Simulation summary

Crystal  Space group  Functional  Result
Cs$_{2}$Rb$_{3}$NpO$_{6}$ (cesium rubidium neptunium oxide)  #12  r²SCAN  n(Np 5f) per atom summed over filled states 3.5; Np 5f-band center vs. VBM (occupied states) -1.61 eV; n(O 2p) per atom summed over filled states 4.8; O 2p-band center vs. VBM (occupied states) -1.44 eV
ZrGe  Fm-3m  r²SCAN  n(Zr 4d) per atom summed over filled states 3.0; occupied Zr 4d band centre relative to E$_{F}$ -2.42 eV; n(Ge 4s) per atom summed over filled states 1.4; occupied Ge 4s band centre relative to E$_{F}$ -8.69 eV; n(Ge 4p) per atom summed over filled states 3.0; occupied Ge 4p band centre relative to E$_{F}$ -2.55 eV
CNb$_{3}$Se$_{3}$  #11  r²SCAN  n(Nb 4d) per atom summed over filled states 4.0; occupied Nb 4d band centre relative to E$_{F}$ -3.46 eV; n(C 2p) per atom summed over filled states 3.2; occupied C 2p band centre relative to E$_{F}$ -4.73 eV; n(Se 4p) per atom summed over filled states 4.4; occupied Se 4p band centre relative to E$_{F}$ -3.64 eV
intermetallic Zn$_{3}$In$_{5}$  #2  r²SCAN  n(Zn 3d) per atom summed over filled states 10; occupied Zn 3d band centre relative to E$_{F}$ -7.73 eV; n(In 5s) per atom summed over filled states 1.4; occupied In 5s band centre relative to E$_{F}$ -5.06 eV; n(In 5p) per atom summed over filled states 2.2; occupied In 5p band centre relative to E$_{F}$ -3.34 eV
Cs$_{2}$Mo$_{3}$O$_{12}$Te  #173  r²SCAN  n(Te 5p) per atom summed over filled states 1.9; Te 5p-band center vs. VBM (occupied states) -3.45 eV; n(O 2p) per atom summed over filled states 4.8; O 2p-band center vs. VBM (occupied states) -2.19 eV
ThNi2H2  P6/mmm  r²SCAN  n(Th 6d) per atom summed over filled states 3.0; occupied Th 6d band centre relative to E$_{F}$ -3.29 eV; n(Th 5f) per atom summed over filled states 0.7; occupied Th 5f band centre relative to E$_{F}$ -2.08 eV; n(Ni 3d) per atom summed over filled states 8.8; occupied Ni 3d band centre relative to E$_{F}$ -1.93 eV
FrKSnO$_{3}$ (francium potassium tin oxide)  #15  r²SCAN  n(O 2p) per atom summed over filled states 5.1; O 2p-band center vs. VBM (occupied states) -1.62 eV
CoSn$_{2}$Br$_{6}$ (cobalt tin bromide)  #15  r2SCAN+U+rVV10  n(Co 3d) per atom summed over filled states 7.3; Co 3d-band center vs. VBM (occupied states) -4.10 eV; n(Sn 5s) per atom summed over filled states 1.9; Sn 5s-band center vs. VBM (occupied states) -5.16 eV; n(Sn 5p) per atom summed over filled states 1.5; n(Br 4p) per atom summed over filled states 5.4
B$_{6}$BaKO$_{12}$Y  #146  r²SCAN  n(K 3p) per atom summed over filled states 6.0; K 3p-band center vs. VBM (occupied states) -10.82 eV; n(Ba 5p) per atom summed over filled states 5.9; Ba 5p-band center vs. VBM (occupied states) -10.04 eV; n(Y 4d) per atom summed over filled states 1.1; Y 4d-band center vs. VBM (occupied states) -2.50 eV
ordered ScPtGa$_{1.5}$Al$_{0.5}$  #8  r²SCAN  n(Sc 3d) per atom summed over filled states 1.8; occupied Sc 3d band centre relative to E$_{F}$ -2.12 eV; n(Pt 5d) per atom summed over filled states 8.9; occupied Pt 5d band centre relative to E$_{F}$ -4.02 eV; n(Ga 4s) per atom summed over filled states 1.1; occupied Ga 4s band centre relative to E$_{F}$ -7.02 eV
RhAsP  P21/c  r²SCAN  n(Rh 4d) per atom summed over filled states 8.1; Rh 4d-band center vs. VBM (occupied states) -3.57 eV; n(As 4s) per atom summed over filled states 1.6; As 4s-band center vs. VBM (occupied states) -11.56 eV; n(As 4p) per atom summed over filled states 3.3; As 4p-band center vs. VBM (occupied states) -4.10 eV
K$_{5}$BiO$_{5}$ (potassium bismuth oxide)  #15  r²SCAN  n(K 3p) per atom summed over filled states 6.0; K 3p-band center vs. VBM (occupied states) -12.44 eV; n(Bi 6s) per atom summed over filled states 1.0; Bi 6s-band center vs. VBM (occupied states) -7.81 eV; n(Bi 6p) per atom summed over filled states 1.2; Bi 6p-band center vs. VBM (occupied states) -2.80 eV